First-principles data

crystal & symmetry & case & theory & remark & result \\
\hline
cubic ZnLi7 & No. 225 & - & GGA-PBEsol & without LO-TO splitting & top optical phonon 399 cm-1 \\
cubic Ta3MoC4 & No. 221 & - & PBEsol+DMFT & - & largest lasting moment of a d shell in the paramagnet 0.173 μB; largest instantaneous moment of a d shell 1.744 μB; mass enhancement of the quasiparticles 1.070 \\
hexagonal K2NbVS4 & No. 187 & - & SevenNet-0 (machine-learned potential) & without LO-TO splitting & top optical phonon 381 cm-1 \\
cubic Ag3P (trisilver phosphide) & No. 221 & - & HSE06 hybrid DFT & - & calculated smallest direct gap 1.982 eV; hole mass (harmonic mean over directions) 0.652 m_e; shear modulus (Hill average) 11.82 GPa; Young's modulus (Hill average) 32.63 GPa; elastic constant C11 117.0 GPa; elastic constant C12 9.75 GPa \\
rhombohedral Co2AgSi4 & No. 166 & - & PBEsol+DMFT & - & largest lasting moment of a d shell in the paramagnet 0.048 μB; largest instantaneous moment of a d shell 1.286 μB; mass enhancement of the quasiparticles 1.109 \\
orthorhombic Mo3RuCN & No. 44 & - & GGA-PBEsol & - & volume 11.8 Å³/atom \\
hexagonal Mn6NiBi2 & No. 189 & - & r2SCAN meta-GGA & - & density of states within about 0.2 eV of the Fermi level 0.252 states/eV per atom; largest spin moment on one atom 4.129 μB \\
tetragonal Ta7Mo & No. 139 & - & r2SCAN meta-GGA & - & volume 17.7 Å³/atom \\
monoclinic BaAl4O7 & No. 15 & +3.6% uniaxial deformation along [001], cell otherwise fixed & HSE06 hybrid DFT & - & calculated smallest direct gap 5.466 eV; uniaxial stress, positive in tension 6.906 GPa \\
monoclinic copper germanium sulphide & No. 9 & - & r2SCAN meta-GGA & - & volume 18.3 Å³/atom \\
tetragonal WPtNi2Ge2 & No. 99 & - & PET-OMat-S (machine-learned potential) & - & volume 14.0 Å³/atom \\
tetragonal Pd4Cu5 & No. 139 & - & GGA-PBEsol & - & lattice constant a 7.998 Å; lattice constant c 3.635 Å; density 10.62 g/cm³; mean distance to the nearest neighbour 2.592 Å \\